Computed values

Within r²SCAN+rVV10, C12H12Cl2N2Pt (space group C2/c) is found to have a 2p orbital population per N atom (occupied states) of 3.4, a centroid of the occupied N 2p PDOS (E_VBM = 0) of -5.68 eV, a 1s orbital population per H atom (occupied states) of 0.7, a centroid of the occupied H 1s PDOS (E_VBM = 0) of -5.59 eV, a 5d orbital population per Pt atom (occupied states) of 8.5 and a centroid of the occupied Pt 5d PDOS (E_VBM = 0) of -1.58 eV.

tetragonal Ti₅Nb₂Au (space group I4/mmm) was studied in r2SCAN, where its 3d orbital population per Ti atom (occupied states) equals 2.9, its occupied Ti 3d band centre relative to EF equals -1.25 eV, its 4d orbital population per Nb atom (occupied states) equals 4.6, its occupied Nb 4d band centre relative to EF equals -1.47 eV, its 5d orbital population per Au atom (occupied states) equals 9.4 and its occupied Au 5d band centre relative to EF equals -5.59 eV.

Within r2SCAN, K3Na3Nb8O15(PO4)5 (space group R32) is found to have a 3p orbital population per K atom (occupied states) of 6.0, a centroid of the occupied K 3p PDOS (E_VBM = 0) of -14.11 eV, a 4d orbital population per Nb atom (occupied states) of 2.5, a centroid of the occupied Nb 4d PDOS (E_VBM = 0) of -6.52 eV, a 3p orbital population per P atom (occupied states) of 1.0 and a centroid of the occupied P 3p PDOS (E_VBM = 0) of -7.92 eV.

tetragonal Nb₄WGe₃ (space group I4/mcm) was studied in r2SCAN, where its 4d orbital population per Nb atom (occupied states) equals 4.3, its occupied Nb 4d band centre relative to EF equals -2.51 eV, its 5d orbital population per W atom (occupied states) equals 5.0, its occupied W 5d band centre relative to EF equals -3.00 eV, its 4s orbital population per Ge atom (occupied states) equals 1.2 and its occupied Ge 4s band centre relative to EF equals -9.80 eV.

triclinic ZnMnSiO₅ (space group P1̄) was studied in r²SCAN+U, where its 2p orbital population per O atom (occupied states) equals 5.1 and its centroid of the occupied O 2p PDOS (E_VBM = 0) equals -3.14 eV.

Within r2SCAN, Hf4PtAg (space group P4/mmm) is found to have a 5d orbital population per Hf atom (occupied states) of 3.0, an occupied Hf 5d band centre relative to EF of -1.95 eV, a 5d orbital population per Pt atom (occupied states) of 8.9, an occupied Pt 5d band centre relative to EF of -4.22 eV, a 4d orbital population per Ag atom (occupied states) of 9.7 and an occupied Ag 4d band centre relative to EF of -5.46 eV.

Within r²SCAN+rVV10, monoclinic K₃YBi₂Se₆ (space group C2/m) is found to have a 3p orbital population per K atom (occupied states) of 6.0, a centroid of the occupied K 3p PDOS (E_VBM = 0) of -13.23 eV, a 4d orbital population per Y atom (occupied states) of 1.7, a 6s orbital population per Bi atom (occupied states) of 2.0, a centroid of the occupied Bi 6s PDOS (E_VBM = 0) of -9.71 eV and a 6p orbital population per Bi atom (occupied states) of 2.2.

Within r2SCAN, monoclinic BaGeO₃ (barium metagermanate) (space group C2/c) is found to have a 5p orbital population per Ba atom (occupied states) of 5.9, a centroid of the occupied Ba 5p PDOS (E_VBM = 0) of -10.65 eV, a 4s orbital population per Ge atom (occupied states) of 0.5, a centroid of the occupied Ge 4s PDOS (E_VBM = 0) of -6.76 eV, a 4p orbital population per Ge atom (occupied states) of 1.0 and a centroid of the occupied Ge 4p PDOS (E_VBM = 0) of -3.65 eV.